DFT (r2SCAN) run on monoclinic Ti3Bi4O12 finished: longitudinal e_max = 6.74 C/m2, largest longitudinal piezoelectric modulus d = 62.0 pC/N, maximum shear piezoelectric coefficient d = 121 pC/N, magnitude of the hydrostatic piezoelectric coefficient dh = 46.2 pC/N, effective g33 along the optimum direction = 59.1 mV m/N, maximum thickness-mode electromechanical coupling coefficient k_t² = 35.1 %
DFT (r2SCAN) run on Ga5Y3SiO14 (P3) finished: longitudinal e_max = 1.52 C/m2, largest longitudinal piezoelectric modulus d = 26.6 pC/N, maximum shear piezoelectric coefficient d = 52.8 pC/N, magnitude of the hydrostatic piezoelectric coefficient dh = 4.9 pC/N, effective g33 along the optimum direction = 102 mV m/N, maximum thickness-mode electromechanical coupling coefficient k_t² = 5.4 %
r2SCAN+rVV10 and r2SCAN run on IrSF (P3m1) finished: longitudinal e_max = 0.19 C/m2, largest longitudinal piezoelectric modulus d = 4.0 pC/N, maximum shear piezoelectric coefficient d = 11.7 pC/N, magnitude of the hydrostatic piezoelectric coefficient dh = 3.2 pC/N, effective g33 along the optimum direction = 34.0 mV m/N, maximum thickness-mode electromechanical coupling coefficient k_t² = 0.6 %
DFT (r2SCAN) run on In3Cs (I-4m2) finished: longitudinal e_max = 0.10 C/m2, largest longitudinal piezoelectric modulus d = 3.5 pC/N, maximum shear piezoelectric coefficient d = 11.2 pC/N, magnitude of the hydrostatic piezoelectric coefficient dh = 0.0 pC/N, effective g33 along the optimum direction = 9.8 mV m/N, maximum thickness-mode electromechanical coupling coefficient k_t² = 0.1 %
DFT (r2SCAN) run on CdGeAsP (I212121) finished: longitudinal e_max = 0.03 C/m2, largest longitudinal piezoelectric modulus d = 0.3 pC/N, maximum shear piezoelectric coefficient d = 2.5 pC/N, magnitude of the hydrostatic piezoelectric coefficient dh = 0.0 pC/N, effective g33 along the optimum direction = 2.0 mV m/N, maximum thickness-mode electromechanical coupling coefficient k_t² = 0.0 %
DFT (r2SCAN) run on ZnS (P3m1) finished: longitudinal e_max = 0.16 C/m2, largest longitudinal piezoelectric modulus d = 1.6 pC/N, maximum shear piezoelectric coefficient d = 2.8 pC/N, magnitude of the hydrostatic piezoelectric coefficient dh = 0.1 pC/N, effective g33 along the optimum direction = 21.0 mV m/N, maximum thickness-mode electromechanical coupling coefficient k_t² = 0.2 %
DFT (r2SCAN) run on Cd2MgS3 (Imm2) finished: longitudinal e_max = 0.35 C/m2, largest longitudinal piezoelectric modulus d = 6.5 pC/N, maximum shear piezoelectric coefficient d = 11.3 pC/N, magnitude of the hydrostatic piezoelectric coefficient dh = 0.0 pC/N, effective g33 along the optimum direction = 87.7 mV m/N, maximum thickness-mode electromechanical coupling coefficient k_t² = 1.8 %
DFT (r2SCAN) run on langasite-type HfGa5La3O14 finished: longitudinal e_max = 0.24 C/m2, largest longitudinal piezoelectric modulus d = 2.5 pC/N, maximum shear piezoelectric coefficient d = 5.7 pC/N, magnitude of the hydrostatic piezoelectric coefficient dh = 0.0 pC/N, effective g33 along the optimum direction = 15.1 mV m/N, maximum thickness-mode electromechanical coupling coefficient k_t² = 0.2 %
DFT (r2SCAN) run on Ba4Ti11O26 (P1) finished: longitudinal e_max = 1.19 C/m2, largest longitudinal piezoelectric modulus d = 6.6 pC/N, maximum shear piezoelectric coefficient d = 10.9 pC/N, magnitude of the hydrostatic piezoelectric coefficient dh = 5.7 pC/N, effective g33 along the optimum direction = 22.2 mV m/N, maximum thickness-mode electromechanical coupling coefficient k_t² = 1.9 %
DFT (r2SCAN) run on CuBO2 (I-42d) finished: longitudinal e_max = 0.28 C/m2, largest longitudinal piezoelectric modulus d = 1.6 pC/N, maximum shear piezoelectric coefficient d = 6.6 pC/N, magnitude of the hydrostatic piezoelectric coefficient dh = 0.0 pC/N, effective g33 along the optimum direction = 16.8 mV m/N, maximum thickness-mode electromechanical coupling coefficient k_t² = 0.3 %
PBEsol+U run on Ni5Ba6O15 (R32) finished: longitudinal e_max = 0.22 C/m2, largest longitudinal piezoelectric modulus d = 2.4 pC/N, maximum shear piezoelectric coefficient d = 4.8 pC/N, magnitude of the hydrostatic piezoelectric coefficient dh = 0.0 pC/N, effective g33 along the optimum direction = 16.4 mV m/N, maximum thickness-mode electromechanical coupling coefficient k_t² = 0.2 %
DFT (r2SCAN) run on α-AlCuCl4 finished: longitudinal e_max = 0.10 C/m2, largest longitudinal piezoelectric modulus d = 5.2 pC/N, maximum shear piezoelectric coefficient d = 14.0 pC/N, magnitude of the hydrostatic piezoelectric coefficient dh = 0.0 pC/N, effective g33 along the optimum direction = 129 mV m/N, maximum thickness-mode electromechanical coupling coefficient k_t² = 0.8 %
r2SCAN+rVV10 and r2SCAN run on Ga2Te2Se (Cc) finished: longitudinal e_max = 0.19 C/m2, largest longitudinal piezoelectric modulus d = 2.9 pC/N, maximum shear piezoelectric coefficient d = 5.2 pC/N, magnitude of the hydrostatic piezoelectric coefficient dh = 3.5 pC/N, effective g33 along the optimum direction = 22.8 mV m/N, maximum thickness-mode electromechanical coupling coefficient k_t² = 0.3 %
DFT (r2SCAN) run on CoSi3P3 (P21) finished: longitudinal e_max = 0.04 C/m2, largest longitudinal piezoelectric modulus d = 0.3 pC/N, maximum shear piezoelectric coefficient d = 0.9 pC/N, magnitude of the hydrostatic piezoelectric coefficient dh = 0.1 pC/N, effective g33 along the optimum direction = 1.7 mV m/N, maximum thickness-mode electromechanical coupling coefficient k_t² = 0.0 %
r2SCAN+rVV10 and r2SCAN run on AlLaBa2S5 (Cmc21) finished: longitudinal e_max = 0.12 C/m2, largest longitudinal piezoelectric modulus d = 4.3 pC/N, maximum shear piezoelectric coefficient d = 9.4 pC/N, magnitude of the hydrostatic piezoelectric coefficient dh = 1.6 pC/N, effective g33 along the optimum direction = 44.1 mV m/N, maximum thickness-mode electromechanical coupling coefficient k_t² = 0.2 %
DFT (r2SCAN) run on CdHgMg2S4 (I-42m) finished: longitudinal e_max = 0.41 C/m2, largest longitudinal piezoelectric modulus d = 7.6 pC/N, maximum shear piezoelectric coefficient d = 13.3 pC/N, magnitude of the hydrostatic piezoelectric coefficient dh = 0.0 pC/N, effective g33 along the optimum direction = 86.6 mV m/N, maximum thickness-mode electromechanical coupling coefficient k_t² = 2.1 %
r2SCAN+rVV10 and r2SCAN run on SnAg2TeS2 (Cmc21) finished: longitudinal e_max = 0.24 C/m2, largest longitudinal piezoelectric modulus d = 9.0 pC/N, maximum shear piezoelectric coefficient d = 17.0 pC/N, magnitude of the hydrostatic piezoelectric coefficient dh = 2.8 pC/N, effective g33 along the optimum direction = 74.6 mV m/N, maximum thickness-mode electromechanical coupling coefficient k_t² = 0.6 %
DFT (r2SCAN) run on GaInS3 (P61) finished: longitudinal e_max = 0.06 C/m2, largest longitudinal piezoelectric modulus d = 1.2 pC/N, maximum shear piezoelectric coefficient d = 1.6 pC/N, magnitude of the hydrostatic piezoelectric coefficient dh = 0.4 pC/N, effective g33 along the optimum direction = 10.4 mV m/N, maximum thickness-mode electromechanical coupling coefficient k_t² = 0.1 %
r2SCAN+rVV10 and r2SCAN run on Bi2Sr3BaO (I4mm) finished: longitudinal e_max = 1.04 C/m2, largest longitudinal piezoelectric modulus d = 22.6 pC/N, maximum shear piezoelectric coefficient d = 22.5 pC/N, magnitude of the hydrostatic piezoelectric coefficient dh = 11.8 pC/N, effective g33 along the optimum direction = 131 mV m/N, maximum thickness-mode electromechanical coupling coefficient k_t² = 11.5 %
r2SCAN+rVV10 and r2SCAN run on Hg2Cd3SeS4 (I-4m2) finished: longitudinal e_max = 0.41 C/m2, largest longitudinal piezoelectric modulus d = 10.4 pC/N, maximum shear piezoelectric coefficient d = 18.5 pC/N, magnitude of the hydrostatic piezoelectric coefficient dh = 0.0 pC/N, effective g33 along the optimum direction = 81.0 mV m/N, maximum thickness-mode electromechanical coupling coefficient k_t² = 1.6 %
DFT (r2SCAN) run on RhMgCuF6 (P42nm) finished: longitudinal e_max = 0.48 C/m2, largest longitudinal piezoelectric modulus d = 7.0 pC/N, maximum shear piezoelectric coefficient d = 18.2 pC/N, magnitude of the hydrostatic piezoelectric coefficient dh = 1.0 pC/N, effective g33 along the optimum direction = 55.2 mV m/N, maximum thickness-mode electromechanical coupling coefficient k_t² = 1.5 %
r2SCAN+U and HSE06 run on VBaOF4 (Fdd2) finished: longitudinal e_max = 0.71 C/m2, largest longitudinal piezoelectric modulus d = 8.6 pC/N, maximum shear piezoelectric coefficient d = 12.6 pC/N, magnitude of the hydrostatic piezoelectric coefficient dh = 6.0 pC/N, effective g33 along the optimum direction = 94.0 mV m/N, maximum thickness-mode electromechanical coupling coefficient k_t² = 5.5 %
DFT (r2SCAN) run on Li4Be3P3O12Cl (P-43n) finished: longitudinal e_max = 0.12 C/m2, largest longitudinal piezoelectric modulus d = 1.1 pC/N, maximum shear piezoelectric coefficient d = 1.8 pC/N, magnitude of the hydrostatic piezoelectric coefficient dh = 0.0 pC/N, effective g33 along the optimum direction = 23.7 mV m/N, maximum thickness-mode electromechanical coupling coefficient k_t² = 0.2 %
r2SCAN+U and HSE06 run on Fe2CaF10 (Pc) finished: longitudinal e_max = 0.17 C/m2, magnitude of the hydrostatic piezoelectric coefficient dh = 10.1 pC/N, maximum thickness-mode electromechanical coupling coefficient k_t² = 1.9 %, maximum e31,f of a clamped film = 0.19 C/m2, largest energy harvesting figure of merit e31,f²/ε = 0.54 GPa